{"formula": "amorphous In-Zn oxide (In:Zn = 1:2)", "case": "Zn atom (neighbours O at 1.91, 1.92 and 1.96 Å; H at 1.78 Å; nearest metal In at 2.97 Å; 1.78 Å from the defect) at an O vacancy holding two H (charge 0; as two H on metals; the missing O was bonded to 2 In and 2 Zn; nearest metals Zn at 1.9 Å, In at 2.1 Å, In at 2.2 Å, Zn at 3.0 Å and Zn at 3.3 Å)", "xc": "r²SCAN ΔSCF", "remark": "not checked against measurements; a learned potential made the glass", "XPS chemical shift ΔEb of the Zn 2p level relative to its mean in the defect-free film [eV]": 0.31}
{"formula": "polar o-phase (Pca21) ZrO2 (011) film with 8 layers of metal ions and vacuum on both sides", "case": "polar c axis, -1.5% in-plane biaxial strain, 1 OH⁻ on the P+ face and 1 H⁺ on the P− face per 37 Å²", "xc": "r²SCAN+rVV10", "remark": "not checked against measurements", "mean bond length in cation plane 7 from the P+ surface [Å]": 2.145, "mean bond length in cation plane 8 from the P+ surface [Å]": 2.090}
{"formula": "fcc Ir", "sg": "Fm-3m", "case": "Cu on Ir's site", "xc": "PBEsol", "remark": "this method missed its lab check", "ΔEf at a hydrostatic volume change ΔV/V0 = -1.5% [meV]": -74, "ΔEf at a hydrostatic volume change ΔV/V0 = +1.5% [meV]": 63, "strain-induced change in formation energy, (111) biaxial strain of -2% [meV]": -195, "strain-induced change in formation energy, (111) biaxial strain of +2% [meV]": 84, "formation energy relative to the unstrained crystal at -1% strain under [100] uniaxial stress [meV]": -25, "formation energy relative to the unstrained crystal at +1% strain under [100] uniaxial stress [meV]": 15}
{"formula": "gaseous SbOBr", "case": "name: bromooxoantimony", "xc": "ωB97M-V//ωB97X-D3(BJ)", "remark": "not checked against measurements", "VIE [eV]": 10.04, "adiabatic ionisation energy [eV]": 9.71, "electron affinity (vertical) [eV]": 1.81, "adiabatic electron affinity (AEA) [eV]": 2.05, "negative-ion vertical detachment energy [eV]": 2.20}
{"formula": "one Ti atom on substrate-free monolayer 1H-MoSe2 with a Mo-centred vacancy complex that includes all six Se neighbours, three from each face", "xc": "r²SCAN+rVV10", "remark": "this method missed its lab check; the empty opening is metastable", "adsorption energy at the most stable site, relative to the isolated atom (positive = bound) [eV]": 7.21, "adsorption energy at the most stable site relative to bulk Ti, negative if more stable than the bulk [eV]": -2.33, "energy at the most stable site relative to an adatom on the pristine sheet [eV]": -5.23}
{"formula": "clean C54-TiSi2(001)", "case": "reaction [C6H6N]* + HfCl4 → Cl* + [C6H6N]HfCl3 at a full inhibitor layer of aniline (bound by aniline → C6H6N* + H*; 4.5 per nm²), less one molecule per cell,, lateral cell area 1.57 nm², under 10 Pa of gas", "xc": "transition-state theory on optB88-vdW//r²SCAN+rVV10", "remark": "not checked against measurements; from a constrained structure, not a true saddle; the products lie above the transition state; the slab has a lower form; with estimated vibrations", "log10(r_net / s⁻¹) per site at 150 °C, competing reactions neglected": -1.3, "log10(r_net / s⁻¹) per site at 250 °C, competing reactions neglected": -0.1, "log10(r_net / s⁻¹) per site at 350 °C, competing reactions neglected": 0.5}
{"formula": "the gas-phase reaction Si(CH3)3(N(CH3)2) → Si(CH3)(N(CH3)2) + C2H6", "xc": "ωB97M-V//PBE0-D3(BJ)", "remark": "not checked against measurements", "reaction enthalpy at 298 K [kJ mol⁻¹]": 200.5}
{"formula": "Cu", "sg": "Fm-3m", "case": "Sc on Cu's site at the 1/2⟨110⟩ edge dislocation, Burgers vector 1/2⟨110⟩, line along ⟨112⟩, glide plane (111), one defect per 8.7 Å of line", "xc": "PBEsol", "remark": "the same calculation in r2SCAN missed its lab check", "dislocation binding energy Eb (Eb > 0 means attraction) [eV]": 0.50}
{"formula": "gaseous ZnMe2(thf)⁺", "case": "doublet, cation of: dimethyl(tetrahydrofuran)zinc", "xc": "ωB97X-D3(BJ)", "stockholder (Hirshfeld) charge on Zn [e]": 0.56, "least positive q_Hirshfeld on one Me ligand [e]": -0.06, "q_max (Hirshfeld, single CH3 ligand) [e]": 0.14, "Hirshfeld charge on the tetrahydrofuran ligand [e]": 0.36, "Zn Hirshfeld spin population": 0.13, "min. Hirshfeld spin on one Me ligand": 0.20}
{"formula": "bare CoSi2(111), ending in a Si-Co-Si trilayer", "case": "S atom (bonded to H and C, and to Co of the surface) of intact adsorbed MeSH, coverage 0.91 per nm²", "xc": "PBEsol ΔSCF on r²SCAN+rVV10 geometries", "remark": "its lab check passed, but had no case like this", "binding energy Eb of the sulfur 2p3/2 level with respect to the Fermi energy after calibration to one experimental line [eV]": 163.69}
{"formula": "SiH4 on O-precovered Mo(110) (half monolayer, threefold hollows, 2×1 periodicity)", "case": "associative (non-dissociative) adsorption at 0.89 nm⁻²", "xc": "RPA@PBEsol//r²SCAN+rVV10", "remark": "not checked against measurements; at best metastable, as a reacted form is lower in r2SCAN+rVV10", "E_slab+ads − E_slab − E_ads,free [eV]": -0.28}
{"formula": "PtSe2 (top)/HfS2 (bottom) bilayer with antiparallel alignment and AbC AcB stacking", "case": "stacking sequence read from the bottom up, capital letters denote anions, lattice-matched by strain", "xc": "optB86b-vdW", "remark": "not checked against measurements; sensitive to the choice of valence shells", "perpendicular distance between facing atomic planes of neighbouring layers [Å]": 3.029}
{"formula": "gas-phase dissociative ionization e⁻ + PEt2 → PEt⁺ + C2H5 + 2 e⁻", "xc": "PBE0-D3(BJ)//ωB97X-D3(BJ)", "remark": "not checked against measurements", "thermochemical threshold at 0 K [eV]": 10.79}
{"formula": "hydroxylated α-cristobalite SiO2(101) with 4.9 single silanols per nm²", "case": "reaction Zr-O-H* + Hf(NMe2)4 → Zr-O-Hf(NMe2)3* + HNMe2 (next cycle's ligand exchange; following O-H* + ZrCl4 → O-ZrCl3* + HCl and then O-ZrCl3* + H2O → O-ZrCl2(OH)* + HCl and then O-ZrCl2(OH)* + H2O → O-ZrCl(OH)2* + HCl and then O-ZrCl(OH)2* + H2O → O-Zr(OH)3* + HCl; the grafted Zr is bonded to one O and one OH of the surface), lateral cell area of 1.63 nm²", "xc": "transition-state theory on HSE06-D3(BJ)//r²SCAN+rVV10", "remark": "r2SCAN+rVV10 missed its lab check on barriers; a lower path may exist; the products lie above the transition state", "log10 of the rate coefficient in s⁻¹ for crossing the barrier out of the adsorbed state at 100 °C": 11.1, "log10 of the rate coefficient in s⁻¹ for crossing the barrier out of the adsorbed state at 200 °C": 11.4, "log10 of the rate coefficient in s⁻¹ for crossing the barrier out of the adsorbed state at 300 °C": 11.6, "log10 of the rate coefficient in s⁻¹ for crossing the barrier out of the adsorbed state at 400 °C": 11.7}
{"formula": "gas-phase negative ion formation via e⁻ + H3PO3 → HOPHO2⁻ + H", "case": "parent molecule: phosphonic acid", "xc": "CCSD(T)//ωB97X-D3(BJ)", "remark": "not checked against measurements", "thermochemical threshold at 0 K [eV]": 0.63}
{"formula": "SrIn3", "sg": "P63/mmc", "case": "r2SCAN structure", "xc": "HSE06 + Boltzmann transport with a constant mean free path", "remark": "the same calculation in r2SCAN missed its lab check", "normal Hall coefficient at 295 K (low field along a, negative for n-type conduction) [×10⁻¹⁰ m³/C]": 2.00, "normal Hall coefficient at 295 K in a weak magnetic field parallel to c (negative for n-type conduction) [×10⁻¹⁰ m³/C]": 7.64, "directional mean of the ordinary Hall coefficient for ωcτ ≪ 1 at 295 K (RH < 0 for electrons) [×10⁻¹⁰ m³/C]": 3.88}